Calculated properties

formula	system	method	effective coordination number of Ti	mean bond length of Ti [Å]	effective coordination number of Hf	mean bond length of Hf [Å]	effective coordination number of Zr	mean bond length of Zr [Å]
Ti-doped m-Hf0.75Zr0.25O2 (P21/c), 6.25 cat% Ti	zero pressure, one Hf23Zr7Ti2O64 SQS	r²SCAN+rVV10	5.8	2.012	6.7	2.125	6.7	2.135